Formula, Case, Theory, Length of its Si-Ge bond to the surface (before the kick) [Å], Length of its Si-O bond to the surface (before the kick) [Å], Mean length of its O-Si bonds to the surface (before the kick) [Å], Mean Si-O bond length within the group (before the kick) [Å], Total Bader charge of the group (before the kick) [e], Mean Bader charge of the O bonded to it (before the kick) [e]
Si0.5Ge0.5(100)-(2 × 1) with singly H-capped dimer atoms and 3.3 × 10¹⁴ cm⁻² of added O, "recoil ejection of SiO2 from the surface, outward-normal kick to the whole SiO2 group incl. shared ligands, 1 Si-Ge, 1 Si-O and 2 O-Si bonds to the surface, Si 2.69 Å below the highest atom, 1.22 nm² cell, 0 K", r2SCAN meta-GGA, 2.31, 1.63, 1.65, 1.63, -0.68, -1.65